Computed values

DFT (r2SCAN) gives orthorhombic BeLiO4Sb (space group Imma, No. 74) a net spin moment of 0.0 Bohr magnetons per atom. DFT (r2SCAN) gives orthorhombic CMnN2 (space group Pnnm, No. 58) a formation energy from the elements of -0.3 eV/atom. hybrid DFT (HSE06) gives CsCu3O2 (space group P-3m1) a computed smallest direct band-gap energy Eg,dir of 2.93 eV. DFT (PBE) gives tetragonal scandium nickel antimonide (Sc7Ni6Sb7) (space group I-4m2, No. 119) a computed Eg of 0.0 eV.